DFT results

Task: estimate the DFT-r2SCAN result for rhombohedral Ga<sub>4</sub>AlP<sub>3</sub>As<sub>2</sub> in R3m ((10-10) biaxial strain, ε = +1.5%).
Answer: frequency of the lowest Γ-point optical mode (negative values denote imaginary frequencies) 49.72 cm^-1, average ε<sub>∞</sub> 9.767 and mean long-wavelength refractive index 3.125

Experiment gives unstrained ZnS (cubic, F-43m) an electronic permittivity of 5.13. Experiment gives unstrained ZnS (phase not stated) a refractive index of 2.37 (single value).
Task: estimate the DFT-PBEsol result for rhombohedral ZnS (zinc sulphide) in R3m (cell parameters taken from ZnSe).
Answer: frequency of the lowest Γ-point optical mode (negative values denote imaginary frequencies) 43.07 cm^-1, average ε<sub>∞</sub> 6.261 and mean long-wavelength refractive index 2.502

Task: estimate the MACE-MPA-0 (machine-learned potential) result for LaRhPt in Imma.
Answer: frequency of the lowest Γ-point optical mode (negative values denote imaginary frequencies) 61.24 cm^-1

Q: What does DFT-r2SCAN give for rhombohedral Sc<sub>6</sub>InYN<sub>8</sub> in R3m?
A: The frequency of the lowest Γ-point optical mode (negative values denote imaginary frequencies) is 73.11 cm^-1, the orientation-averaged phonon thermal conductivity at 300 K is 12.47 W/(m·K), the lattice contribution to the thermal conductivity normal to the c axis at 300 K is 14.09 W/(m·K), the c-axis phonon thermal conductivity κ<sub>ph</sub> at T = 300 K is 9.224 W/(m·K) and the Tr(κ<sub>L</sub>)/3 at 300 K with zero isotopic mass variance is 12.47 W/(m·K).

Task: estimate the DFT-r2SCAN result for rhombohedral CaAuAl<sub>4</sub>Ge<sub>2</sub> in R-3m.
Answer: frequency of the lowest Γ-point optical mode (negative values denote imaginary frequencies) 69.29 cm^-1

Task: estimate the MACE-MPA-0 (machine-learned potential) result for tetragonal Co<sub>2</sub>CuSi<sub>2</sub> in P4/mbm.
Answer: frequency of the lowest Γ-point optical mode (negative values denote imaginary frequencies) 48.38 cm^-1

Q: What does PET-OMat-S (machine-learned potential) give for Hg2Cd3S4Se in R3m?
A: The frequency of the lowest Γ-point optical mode (negative values denote imaginary frequencies) is 22.76 cm^-1.

Q: What does PET-OMAD-S+D3(BJ) (machine-learned potential) give for monoclinic ZrPt<sub>3</sub>S<sub>3</sub>Se<sub>5</sub> in Pm (remark: doubtful: it relaxed to a cell whose proportions differ from the given one's by over 8%)?
A: The frequency of the lowest Γ-point optical mode (negative values denote imaginary frequencies) is 35.66 cm^-1.

Q: What does PET-OMAD-S (machine-learned potential) give for tetragonal ZnSnSb<sub>2</sub> (zinc tin antimonide) in I-42d ((001) biaxial strain, ε = +1.2%)?
A: The frequency of the lowest Γ-point optical mode (negative values denote imaginary frequencies) is 41.71 cm^-1.

Q: What does DFT-PBEsol give for rhombohedral KAg<sub>2</sub>YCl<sub>6</sub> in R-3 (cell parameters taken from KAg<sub>2</sub>BiCl<sub>6</sub>)?
A: The frequency of the lowest Γ-point optical mode (negative values denote imaginary frequencies) is 30.23 cm^-1, the average ε<sub>∞</sub> is 2.948, the mean long-wavelength refractive index is 1.717 and the linear birefringence (e-ray index minus o-ray index) is -0.224.

Task: estimate the rVV10 result for PtSiS3 in C2/m.
Answer: frequency of the lowest Γ-point optical mode (negative values denote imaginary frequencies) 44.75 cm^-1

Q: What does HSEsol give for monoclinic NaLa<sub>2</sub>RuO<sub>6</sub> in C2/m (remark: not the ground state)?
A: The frequency of the lowest Γ-point optical mode (negative values denote imaginary frequencies) is 87.51 cm^-1.

Q: What does DFT (LDA) give for monoclinic Cu<sub>2</sub>CdSnSe<sub>3</sub>Te in Cm?
A: The frequency of the lowest Γ-point optical mode (negative values denote imaginary frequencies) is 46.76 cm^-1.

Q: What does DFT-r2SCAN give for trigonal CaRhPtO<sub>6</sub> in P312?
A: The frequency of the lowest Γ-point optical mode (negative values denote imaginary frequencies) is 144.4 cm^-1.

Q: What does r²SCAN+rVV10 give for monoclinic TaGaSeCl<sub>4</sub> in C2 (uniaxial [100] strain of -3%, laterally clamped)?
A: The frequency of the lowest Γ-point optical mode (negative values denote imaginary frequencies) is -25.07 cm^-1.

Q: What does CHGNet 0.3.0 (machine-learned potential) give for cubic Pt<sub>4</sub>AlGa<sub>3</sub>Ge<sub>4</sub> in P-43m (uniaxial [001] strain of +2%, laterally clamped)?
A: The frequency of the lowest Γ-point optical mode (negative values denote imaginary frequencies) is -32.99 cm^-1.

Task: estimate the r²SCAN+D3(BJ) result for tetragonal Ba<sub>4</sub>Hf<sub>3</sub>O<sub>10</sub> in I4/mmm (at 4 GPa).
Answer: frequency of the lowest Γ-point optical mode (negative values denote imaginary frequencies) 52.31 cm^-1, average ε<sub>∞</sub> 4.237, mean long-wavelength refractive index 2.058 and linear birefringence (e-ray index minus o-ray index) 0.013

Q: What does PET-OMat-S (machine-learned potential) give for cubic ordered Zr<sub>0.5</sub>Ti<sub>0.5</sub>Mn<sub>2</sub> in F-43m?
A: The frequency of the lowest Γ-point optical mode (negative values denote imaginary frequencies) is 154.6 cm^-1.

Task: estimate the DFT-HSE06 result for tetragonal BaCuSn<sub>3</sub> in I4mm ((100) biaxial strain, ε = +0.5%).
Answer: frequency of the lowest Γ-point optical mode (negative values denote imaginary frequencies) 64.55 cm^-1

Q: What does DFT-PBEsol give for tetragonal Sc<sub>3</sub>Pd<sub>2</sub>Ni in P4/mmm (-3% [110] uniaxial strain)?
A: The frequency of the lowest Γ-point optical mode (negative values denote imaginary frequencies) is 74.32 cm^-1.

Q: What does MACE-MPA-0 (machine-learned potential) give for tetragonal TiNb<sub>2</sub>Sb in P4<sub>2</sub>/mmc?
A: The frequency of the lowest Γ-point optical mode (negative values denote imaginary frequencies) is 98.17 cm^-1.

Task: estimate the DFT-r2SCAN result for cubic LiTaIrAl in F-43m ((001) biaxial strain, ε = +4.5%).
Answer: frequency of the lowest Γ-point optical mode (negative values denote imaginary frequencies) 144.1 cm^-1

Q: What does PET-MAD-S 1.6 (machine-learned potential) give for tetragonal NbRuCu in I4mm?
A: The frequency of the lowest Γ-point optical mode (negative values denote imaginary frequencies) is 176.3 cm^-1.

Q: What does GFN1-xTB (tight binding) give for tetragonal ordered Ge<sub>0.25</sub>Si<sub>0.75</sub> in I-42d (uniaxial [100] strain of +3%, laterally clamped)?
A: The frequency of the lowest Γ-point optical mode (negative values denote imaginary frequencies) is 99.03 cm^-1.